First-principles data

Calculations on a nearest-neighbor H_i–Cd_Ga pair in gallium nitride (charge 0, atom: Cd with 4 N at 2.16 to 2.36 Å, part of the defect) with HSE06 ΔSCF on r²SCAN geometries (remark: such values missed their lab check, which had only other elements) yield a core-level Cd 3d binding-energy shift (relative to Cd on Ga's site at charge -1) of 1.02 eV.